{"compound": "Hf3Zr2N5", "space_group": "R-3m", "system": "+1.5% uniaxial strain along [010]", "method": "PET-OMat-S (machine-learned potential)", "strain-induced change in total energy [meV per atom]": 2.484, "longitudinal stress in uniaxial tension (+) or compression (−) [GPa]": 4.460}